First-principles data

OFR2 predicts that Ga_{Co} (site 5 of 5) in Ru3Rh2Co5 [P3m1] (6.67% Ga) has a DOS near EF (about ±0.4 eV) of 1.175 states/eV per atom, a spin polarisation of the electronic states near the Fermi level of -8.45 %, a net spin magnetic moment per cell of 19.49 μB and a highest spin magnetic moment among all atomic sites of 1.791 μB.